Within r²SCAN+U+rVV10, CuFe(CO₃)₂ in #2 is found to have a volume of 9.4 Å³ per atom.
ordered Mg₀.₅Cd₀.₅As₄(11̄0) in #2 was studied in r²SCAN+rVV10, where its surface energy equals 0.70 J/m².
Within r2SCAN meta-GGA, Cr2GaGe in I4/mcm is found to have a volume of 15.3 Å³ per atom.
Sb₂Si₃S₆ in #2 was studied in an optimally tuned hybrid (PBE-based, with a spin-orbit correction), where its calculated excess of the least direct gap over the band gap, by the optimally tuned hybrid equals 0.38 eV.
Within r2SCAN meta-GGA, Ba₄Mn₂Ti₂O₁₁(112) in #131 is found to have a surface energy of 1.15 J/m².
Within r2SCAN meta-GGA, Co₄Ni₈CuZn₃ in #221 is found to have a shear modulus of 45 GPa and a Young's modulus of 125 GPa.
Within r2SCAN meta-GGA, CaAlSn5 in P4/mmm is found to have a formation energy of -0.05 eV per atom.
Within r²SCAN+U, Sr₂ZnCoO₄ in #14 is found to have a formation energy of -2.28 eV per atom.
TiNb₃O₆ in #148 was studied in derived from DFT (r²SCAN), where its band gap of the r2SCAN run from which G0W0 starts equals 0.71 eV.
Within r2SCAN meta-GGA, Ti₂Zn₃Sn in #26 is found to have a formation energy of -0.26 eV per atom.
IrSi₂O₆ in #2 (no spin) was studied in r²SCAN+rVV10, where its volume equals 12.2 Å³ per atom.
CrHf₇N₄ in #6 was studied in DFT (PBEsol), where its bulk modulus equals 187 GPa.